DFT results

## MgIn2Se4 [I422], at 4 GPa
M11 results
calculated band-gap energy: 5.4 eV

## ordered GaP<sub>0.25</sub>As<sub>0.25</sub>Sb<sub>0.5</sub> [#38], pressurized to 1 GPa
LDA results
calculated band-gap energy: 0.0 eV

## SnBrI [Pnma]
HSE06 results
calculated band-gap energy: 3.0 eV

## Nd3FeSn [Pm-3m], on the lattice of Sc3FeSn
PBEsol+SOC results
calculated band-gap energy: 0.0 eV

## Li<sub>2</sub>MoS<sub>4</sub> [#121]
HSE06 results
calculated band-gap energy: 2.1 eV

## Nb<sub>3</sub>B<sub>4</sub> [#71], ε<sub>biax</sub> = +2% in the (100) plane, all other strains zero
HSE12s results
calculated band-gap energy: 0.0 eV
measured: unstrained Nb3B4 (Immm): band gap 0 eV (metallic, no gap)

## Zn<sub>3</sub>GaFeO<sub>6</sub> [#160], constrained to the Zn<sub>3</sub>InFeO<sub>6</sub> lattice
LDA results
calculated band-gap energy: 0.0 eV

## La<sub>4</sub>FeCuCo<sub>2</sub>Ge<sub>8</sub> [#8], pressurized to 7.5 GPa
HSEsol+SOC results
calculated band-gap energy: 0.0 eV

## C<sub>16</sub>H<sub>10</sub>ZnN<sub>4</sub>S<sub>4</sub> [#5], (010) in-plane biaxial strain of -1%
r2SCAN+D3(BJ)-ATM results
calculated band-gap energy: 2.9 eV

## Mg<sub>3</sub>Nb<sub>6</sub>O<sub>11</sub> [#164], (0001) in-plane biaxial strain of -0.75%
HSE06 results
calculated band-gap energy: 1.2 eV

## HgAlN<sub>3</sub>O<sub>6</sub> [#146]
HSE06 results
calculated band-gap energy: 4.2 eV

## Sr<sub>2</sub>HgAsSb [#36], ε<sub>biax</sub> = +1% in the (001) plane, all other strains zero
BEEF-vdW results
calculated band-gap energy: 0.0 eV

## GaAlS<sub>3</sub> [#36]
HSE06+D3(BJ) results
calculated band-gap energy: 3.5 eV

## InGa<sub>4</sub>AlN<sub>6</sub> [#143], uniaxial strain ∥ [0001]: -1.5%
WC results
calculated band-gap energy: 1.7 eV

## Cs<sub>3</sub>Ag<sub>2</sub>I [#123], uniaxial strain ∥ [100]: -3%
HSE06 results
calculated band-gap energy: 0.4 eV

## Mg2HgZnSe3S [Cm]
GLLB-SC results
calculated band-gap energy: 2.4 eV

## Na<sub>4</sub>UO<sub>5</sub> [#87], uniaxial strain ∥ [001]: +2.25%
r2SCAN0 results
calculated band-gap energy: 5.1 eV

## CaHfN<sub>2</sub>O<sub>8</sub> [#147]
mBJ results
calculated band-gap energy: 5.2 eV

## Ge2H4O2SSe [Pc]
RS-DDH results
calculated band-gap energy: 4.0 eV

## TlMnBr3 [Pm-3m]
LDA results
calculated band-gap energy: 2.0 eV

## HfS<sub>2</sub>I<sub>2</sub> [#2]
HSE06+D3 results
calculated band-gap energy: 2.3 eV

## TaMoC2 [P-6m2], +2.25% shear strain between [0001] and [11-20]
MN15-L results
calculated band-gap energy: 0.0 eV

## Ag<sub>3</sub>Cu<sub>4</sub> [#139], (001) in-plane biaxial strain of -1%
PBEsol results
calculated band-gap energy: 0.0 eV

## TaNiCo<sub>2</sub> [#123]
PBEsol results
calculated band-gap energy: 0.0 eV